{"formula": "Bi3Mg2As", "sg": "C2", "xc": "RS-DDH", "calculated energy gap [eV]": 0.41}
{"formula": "VKOBr3Cl", "sg": "P1", "xc": "PBEsol", "calculated energy gap [eV]": 0.78}
{"formula": "Ga3In2BN6", "sg": "Pmm2", "xc": "HSE06", "calculated energy gap [eV]": 1.78}
{"formula": "CuKH2", "sg": "C2/m", "xc": "HSE06", "calculated energy gap [eV]": 2.24}
{"formula": "ZrHfCa2SbP3", "sg": "Pm", "case": "+1% biaxial strain in the (001) plane, other dimensions held", "xc": "HSE03+SOC", "calculated energy gap [eV]": 0.00}
{"formula": "B4N2PAs", "sg": "R3m", "case": "+1.6% uniaxial strain along [11-20]", "xc": "AM05", "calculated energy gap [eV]": 0.00}
{"formula": "ScTi5", "sg": "P-62m", "xc": "PBEsol", "calculated energy gap [eV]": 0.00}
{"formula": "Sc2HgSe2Te2", "sg": "C2", "case": "on the lattice of HgGa2Se2Te2", "xc": "GW (G0W0@HSE06)", "calculated energy gap [eV]": 2.16}
{"formula": "Al2GaMg2", "sg": "P2/m", "xc": "PBEsol", "calculated energy gap [eV]": 0.00}
{"formula": "ZrSi3Ge4", "sg": "R3m", "xc": "HSE06", "calculated energy gap [eV]": 0.51}
{"formula": "ZnNi2Pt", "sg": "I-4m2", "xc": "LDA (VWN)", "calculated energy gap [eV]": 0.00}
{"formula": "palladium diarsenide", "sg": "C2/c", "xc": "HSE06", "calculated energy gap [eV]": 0.79}